First-principles data

DD-r2SCANH gives Mg3ZnO4 [R-3m, no. 166] a computed electronic band gap of 6.74 eV.

r2SCAN+rVV10 predicts that 2H-WSe2 [P63/mmc] (-2% uniaxial strain along [0001]) has a total energy per atom referenced to zero strain of 1.504 meV per atom and a σ (uniaxial, tension positive) of -1.135 GPa.

PBEsol+DMFT gives BaFeSO [P21/m, no. 11] a maximum PM-phase persistent d-shell moment of 3.765 μB and a highest instantaneous on-site magnetic moment of the d electrons of 3.800 μB.

SevenNet-l3i5 (machine-learned potential) gives La2Y2Pt2O [I4/mmm, no. 139] (remark: without LO-TO splitting) a highest phonon wavenumber at q = 0 (without LO–TO splitting) of 324 1/cm.